Simulation summary

La3AsS3 (P2_1/m), -1.6% [001] uniaxial strain / HSE06 / theoretical E_g: 0.76 eV
MnGaGe (P4/nmm), ε_biax = +2.4% in the (001) plane / PBEsol / theoretical E_g: 0.00 eV
Pb2C (Fm-3m) / PBEsol / theoretical E_g: 0.00 eV
Hf2ZrNbS8 (P3m1), +0.8% [1-100] uniaxial strain / HSE06+D3(BJ) / theoretical E_g: 0.00 eV
AlAu3O6 (C2/m), -0.5% [010] uniaxial strain / HSE06 / theoretical E_g: 2.40 eV
B2 MnPd (Pm-3m), ε_biax = -2% in the (111) plane / PBEsol+DMFT (remark: not the ground state) / theoretical E_g: 0.00 eV; vs experimental value: unstrained MnPd (P4/mmm): band gap = 0 eV (metallic, no gap)
Sc4Co3 (R-3m) / HSE06 / theoretical E_g: 0.00 eV
C6Al2Cl10N2S4 (P-1), P = 4.5 GPa / LDA / theoretical E_g: 0.94 eV
V2CAs2 (R-3m), +1.5% biaxial (0001) strain at constant perpendicular cell length / PBEsol+DMFT / theoretical E_g: 0.00 eV
Ga5AlN6 (Pmm2) / DSH / theoretical E_g: 3.75 eV
NbS (Fm-3m) / PBEsol+DMFT / theoretical E_g: 0.00 eV
Ti2W7 (P-3m1), +3.6% uniaxial deformation along [1-100], cell otherwise fixed / MS0 / theoretical E_g: 0.00 eV
Sr4AuZn3 (Pmm2), ε_biax = -3% in the (001) plane / HISS+SOC / theoretical E_g: 0.00 eV
FeRuPt4Ni4 (P4mm), -0.75% biaxial strain in the (110) plane / HSE06 / theoretical E_g: 0.00 eV
Hf4Ru3Co (Pmmm), ε_biax = +1% in the (001) plane / PBEsol+SOC / theoretical E_g: 0.00 eV
La6SbPO6 (Cm) / HSE06 / theoretical E_g: 1.29 eV
Zr3TiO8 (I-42m) / revM06 / theoretical E_g: 7.39 eV
HfTaNbWC4 (Cm), -0.5% [001] uniaxial strain / HSE06 / theoretical E_g: 0.00 eV
Mg2BeCd3Te6 (P3m1), ε_biax = -1% in the (0001) plane / r2SCANh / theoretical E_g: 2.12 eV
YV2Ru3 (P4/mmm), P = 9 GPa / LDA / theoretical E_g: 0.00 eV
KScIn2Br6 (R3) / evGW@r2SCAN / theoretical E_g: 5.65 eV
Sc5InN6 (P4/mmm), -3% biaxial (001) strain at constant perpendicular cell length / PBEsol / theoretical E_g: 0.00 eV
TaPt (Pm-3m), using the TaCo cell parameters / mBEEF / theoretical E_g: 0.00 eV; vs experimental value: unstrained TaPt (phase not stated): band gap = 0 eV (a metal, no gap)
C10F8 (P21/c) / DSH / theoretical E_g: 5.96 eV